DFT results

PBEsol run on Cs3MoO3F3 in R3, Ta substituting for Mo, 1 in 4 finished: total magnetic moment per cell = 1 Bohr magnetons, maximum local spin moment = 0.306 Bohr magnetons
HSE06 run on BaLa4FeCu4O13 in P4/m, neutral missing O atom (next to 2 Fe), 46-atom cell (remark: doubtful) finished: total magnetic moment per cell = 2 Bohr magnetons, maximum local spin moment = 4.010 Bohr magnetons
PBEsol run on chalcopyrite AgGaSe2 in I-42d, Cu substituting for Ga, 1 in 8 (remark: doubtful) finished: total magnetic moment per cell = 0.495 Bohr magnetons, maximum local spin moment = 0.054 Bohr magnetons
N12 run on CrBO4 in I-4, neutral native B interstitial, 30-atom cell finished: total magnetic moment per cell = 7.999 Bohr magnetons, maximum local spin moment = 2.808 Bohr magnetons
PBEsol run on AlFe9Si6 in P1, middle pair (remark: doubtful: the cells may differ in a second way, such as a distortion that only some of them made, so their differences needn't come from the stated change) finished: total magnetic moment per cell = 20.98 Bohr magnetons
LDA run on GaAl6As7 in R3, neutral missing As atom (site 2 of 3), 56-atom cell finished: total magnetic moment per cell = 0.900 Bohr magnetons, maximum local spin moment = 0.125 Bohr magnetons
HSE06 run on Sc3CoIn2 in P4/mmm, neutral Co vacancy, 24-atom cell (remark: doubtful) finished: total magnetic moment per cell = 0.373 Bohr magnetons
r2SCAN+D3(BJ)-ATM run on Rb4AuBr3 in Cmmm, neutral Br interstitial, 32-atom cell finished: total magnetic moment per cell = 1 Bohr magnetons, maximum local spin moment = 0.182 Bohr magnetons
PBEsol run on breyite (CaSiO3), Sb substituting for Si (site 1 of 3), 1 in 6 finished: total magnetic moment per cell = 1 Bohr magnetons, maximum local spin moment = 0.199 Bohr magnetons
PBEsol run on Cu2SiS3 in Cmc21, Pd substituting for Cu, 1 in 12 (remark: doubtful) finished: total magnetic moment per cell = 0.345 Bohr magnetons, maximum local spin moment = 0.103 Bohr magnetons
SCAN+rVV10 run on CaLa2Se4 in P2/m, neutral Ca-on-La antisite defect (site 1 of 2), 28-atom cell (remark: doubtful: the moment doesn't fit the electron count, so bands are partly filled on this k-mesh) finished: total magnetic moment per cell = 0.592 Bohr magnetons, maximum local spin moment = 0.087 Bohr magnetons
LDA run on ZnWO4 in P2/c, Si substituting for Zn, 1 in 4 (remark: doubtful: the moment doesn't fit the electron count, so bands are partly filled on this k-mesh) finished: total magnetic moment per cell = 0.786 Bohr magnetons, maximum local spin moment = 0.456 Bohr magnetons
LAK run on bromellite (BeO), Ge substituting for O, 1 in 24 finished: total magnetic moment per cell = 2 Bohr magnetons, maximum local spin moment = 0.793 Bohr magnetons
r2SCAN run on In2Ga2Al3P7 in R3m, neutral Ga vacancy (site 2 of 2), 42-atom cell (remark: doubtful: the moment doesn't fit the electron count, so bands are partly filled on this k-mesh) finished: total magnetic moment per cell = 2.111 Bohr magnetons, maximum local spin moment = 0.386 Bohr magnetons
PBEsol run on alpha-NiMoO4, Nb substituting for Mo (site 2 of 2), 12.5% Nb finished: total magnetic moment per cell = 15 Bohr magnetons, maximum local spin moment = 1.519 Bohr magnetons
r2SCAN+rVV10 run on CaSc4NiO8 in R3m, Cl substituting for O (next to 1 Ni and 3 Sc), 1 in 16 finished: total magnetic moment per cell = 3 Bohr magnetons, maximum local spin moment = 1.664 Bohr magnetons
PBEsol run on MgCd2Zn3Te6 in Pm, Ga substituting for Zn (site 3 of 3), 1 in 12 (remark: doubtful) finished: total magnetic moment per cell = 0.218 Bohr magnetons, maximum local spin moment = 0.049 Bohr magnetons
r2SCAN+rVV10 run on Mg2CoWO6 in R3, Li substituting for Mg (site 1 of 2), 1 in 8 finished: total magnetic moment per cell = 13 Bohr magnetons
LDA run on MnBi2S4 in C2/m, neutral S-on-Mn antisite (site 1 of 2), 28-atom cell (remark: not the ground state) finished: total magnetic moment per cell = 13 Bohr magnetons, maximum local spin moment = 4.312 Bohr magnetons
r2SCAN run on MgCoCuO4 in Imma, neutral O vacancy (4-fold site), 28-atom cell finished: total magnetic moment per cell = 8 Bohr magnetons, maximum local spin moment = 1.513 Bohr magnetons
LDA run on KNa2LaCl6 in R3, neutral Cl vacancy (site 2 of 2), 30-atom cell (remark: doubtful: the moment doesn't fit the electron count, so bands are partly filled on this k-mesh) finished: total magnetic moment per cell = 0.783 Bohr magnetons, maximum local spin moment = 0.458 Bohr magnetons
LDA run on Tl2MnGeCl6 in R-3, neutral native Cl interstitial, 30-atom cell (remark: not the ground state) finished: total magnetic moment per cell = 14 Bohr magnetons, maximum local spin moment = 4.665 Bohr magnetons
r2SCAN run on CaMnF5 in C2/c, Sn substituting for Mn, 1 in 4 (remark: not the ground state) finished: total magnetic moment per cell = 13 Bohr magnetons, maximum local spin moment = 3.832 Bohr magnetons
PBEsol run on rhombohedral BiAlO3 in R3c, Pt substituting for Al, 1 in 8 finished: total magnetic moment per cell = 1 Bohr magnetons, maximum local spin moment = 0.527 Bohr magnetons